Computed values

[RPBE-D3(0) on r2SCAN+rVV10 geometries] one Se atom on free-standing monolayer h-BN with a divacancy (remark: r2SCAN+rVV10 missed the one such barrier measured; bonds of the sheet break open; only between two bound sites, not for getting free; leaving the opening costs more; partly strain, at r2SCAN+rVV10's lattice constant): barrier to pass through the sheet from where it lands = 0.49 eV
[r2SCAN+rVV10] one Au adatom on free-standing monolayer 1H-MoS2 with a 21.8° pentagon/heptagon tilt grain boundary (S-S bonded) (remark: not checked against measurements; a trap on the path costs more to leave): barrier to pass through the sheet from where it lands = 0.59 eV
[r2SCAN+rVV10] Mo adatom on free-standing 1L 1H-WS2 with one V_W point defect (remark: not checked against measurements; the atom falls into the opening, which then holds it; leaving the opening costs more): barrier to pass through the sheet from where it lands = 0.00 eV
[rev-vdW-DF2 on r2SCAN+rVV10 geometries] one Rh adatom on free-standing monolayer 1H-MoS2 with a 21.8° pentagon/heptagon tilt grain boundary (S-S bonded) (remark: not checked against measurements; a trap on the path costs more to leave; assumes that the spin changes freely; leaving the opening costs more): barrier to pass through the sheet from where it lands = 0.64 eV